Crystal & Symmetry & Case & Theory & Remark & Result \\
\hline
ordered InP₀.₆Sb₀.₄ & No. 44 & (001) in-plane biaxial strain of +4.5% & r²SCAN & - & strain energy 25.75 meV/atom; average in-plane stress (tensile positive) 3.008 GPa \\
Sc4TiCd5 & P4/mmm & +1% biaxial strain in the (110) plane & r²SCAN & doubtful & strain energy 2.201 meV/atom; average in-plane stress (tensile positive) 1.594 GPa \\
V₄O₉ & No. 62 & +1.5% [010] uniaxial strain & MACE-MPA-0 (machine-learned potential) & - & strain energy 0.948 meV/atom; uniaxial normal stress (compression negative) 1.565 GPa \\
HgInAsSe & R3m & +1.12% shear strain between [1-100] and [11-20] & PET-OMat-S (machine-learned potential) & - & strain energy 0.213 meV/atom; τ_shear 0.223 GPa \\